Task: estimate the r²SCAN+SOC result for the neutral V_Sn defect in ordered YCuGe₀.₅Sn₀.₅ (P3m1) (24 atoms per supercell).
Answer: D(E) averaged from about 0.4 eV below to about 0.4 eV above EF 0.350 states/eV per atom

Q: What does r²SCAN give for the Cr_Fe defect in FeRh₄Si₂ (R3̄m) (sublattice concentration 1/4)?
A: The D(E) averaged from about 0.4 eV below to about 0.4 eV above EF is 0.368 states/eV per atom, the spin polarization around the Fermi energy is 4.10 %, the total spin magnetic moment of the cell is 15.41 Bohr magnetons and the largest local spin magnetic moment μ_spin is 3.329 Bohr magnetons.

Q: What does GGA-PBEsol give for Se substituting for B in NiB (Cmcm) (1 in 12)?
A: The D(E) averaged from about 0.4 eV below to about 0.4 eV above EF is 0.409 states/eV per atom.

Task: estimate the HSE result for In substituting for Au (site 2 of 3) in Ca2Au4AgAl3 (C222) (1 in 12).
Answer: D(E) averaged from about 0.4 eV below to about 0.4 eV above EF 0.348 states/eV per atom

Q: What does HSE12 give for Mg substituting for Zn (site 1 of 2) in Au8AgZn5 (I-4) (1 in 10)?
A: The D(E) averaged from about 0.4 eV below to about 0.4 eV above EF is 0.226 states/eV per atom.

Q: What does r²SCAN give for Pd₅Ag₂Te (I4mm)?
A: The D(E) averaged from about 0.4 eV below to about 0.4 eV above EF is 0.421 states/eV per atom.

Task: estimate the r²SCAN+SOC result for the K_La defect in T′-La₂CuO₄ (sublattice concentration 1/10).
Answer: D(E) averaged from about 0.4 eV below to about 0.4 eV above EF 0.666 states/eV per atom

Task: estimate the DFT-LDA result for Ti₃Ni₃Ge₂Si (P6̄2m).
Answer: D(E) averaged from about 0.4 eV below to about 0.4 eV above EF 0.737 states/eV per atom

Q: What does DFT-LDA give for Zr₄AuIn₃ (P4/mmm)?
A: The D(E) averaged from about 0.4 eV below to about 0.4 eV above EF is 0.703 states/eV per atom.

Q: What does rVV10 give for AuAs₂OF₁₁ (P1) (middle impurity pair)?
A: The D(E) averaged from about 0.4 eV below to about 0.4 eV above EF is 0.052 states/eV per atom and the defect–defect interaction energy (negative if attractive) is -0.028 eV.

Task: estimate the BLYP result for BaIr₂In₉ (P6/mmm).
Answer: D(E) averaged from about 0.4 eV below to about 0.4 eV above EF 0.280 states/eV per atom

Q: What does HSE give for Fe substituting for Sn in Mn2CoSn (F-43m) (12.5% Fe) (remark: doubtful: the run may have ended in a false, metastable or unconverged electronic or spin state)?
A: The D(E) averaged from about 0.4 eV below to about 0.4 eV above EF is 0.240 states/eV per atom, the spin polarization around the Fermi energy is -8.01 %, the total spin magnetic moment of the cell is 82 Bohr magnetons and the largest local spin magnetic moment μ_spin is 4.406 Bohr magnetons.

Task: estimate the MS-PBEl result for the neutral V_In defect in Mg₇In (Fm3̄m) (64 atoms per supercell) (remark: doubtful).
Answer: D(E) averaged from about 0.4 eV below to about 0.4 eV above EF 0.419 states/eV per atom

Task: estimate the HSE result for BaTiBi₃ (P6₃/mmc).
Answer: D(E) averaged from about 0.4 eV below to about 0.4 eV above EF 0.484 states/eV per atom

Task: estimate the optPBE-vdW result for CsCl-type CoGa.
Answer: D(E) averaged from about 0.4 eV below to about 0.4 eV above EF 0.625 states/eV per atom

Task: estimate the r²SCAN+rVV10 result for a neutral Ni-on-P antisite in SrNi6P2 (P4/mmm) (36-atom cell).
Answer: D(E) averaged from about 0.4 eV below to about 0.4 eV above EF 0.942 states/eV per atom, spin polarization around the Fermi energy -32.96 % and largest local spin magnetic moment μ_spin 0.883 Bohr magnetons

Q: What does HISS give for the In_Ge defect (4-fold site) in Sc₂Ni₄GaGe₃ (P4̄m2) (sublattice concentration 1/12)?
A: The D(E) averaged from about 0.4 eV below to about 0.4 eV above EF is 0.442 states/eV per atom.

Q: What does HSE give for Mo substituting for Zr in ZrTiTe4 (P2/m) (1 in 4)?
A: The D(E) averaged from about 0.4 eV below to about 0.4 eV above EF is 0.193 states/eV per atom, the spin polarization around the Fermi energy is 11.48 %, the total spin magnetic moment of the cell is 2.842 Bohr magnetons and the largest local spin magnetic moment μ_spin is 2.271 Bohr magnetons.

Task: estimate the WC result for the neutral V_Se defect in Ga₃Se₄ (P4̄3m) (28 atoms per supercell).
Answer: D(E) averaged from about 0.4 eV below to about 0.4 eV above EF 0.061 states/eV per atom

Task: estimate the r²SCAN result for Rb substituting for K in K2HfTaO6 (Fm-3m) (1 in 8).
Answer: D(E) averaged from about 0.4 eV below to about 0.4 eV above EF 0.493 states/eV per atom

Q: What does HSE give for the Al_Zn defect (next to 5 Pd, 1 Ti and 8 Zn) in TiPd₂Zn₃ (P4mm) (sublattice concentration 1/12)?
A: The D(E) averaged from about 0.4 eV below to about 0.4 eV above EF is 0.333 states/eV per atom, the spin polarization around the Fermi energy is 14.10 % and the largest local spin magnetic moment μ_spin is 1.077 Bohr magnetons.

Task: estimate the r²SCAN+rVV10 result for the neutral Oᵢ defect in Co₂HfCSi (Cmcm) (30 atoms per supercell).
Answer: D(E) averaged from about 0.4 eV below to about 0.4 eV above EF 0.653 states/eV per atom

Task: estimate the rev-vdW-DF2 result for 1T-PtSe₂ (P3̄m1).
Answer: D(E) averaged from about 0.4 eV below to about 0.4 eV above EF 0.292 states/eV per atom

Task: estimate the HSE result for the Li_Ag defect in PtAgCu₆ (P4/mmm) (sublattice concentration 1/4).
Answer: D(E) averaged from about 0.4 eV below to about 0.4 eV above EF 0.188 states/eV per atom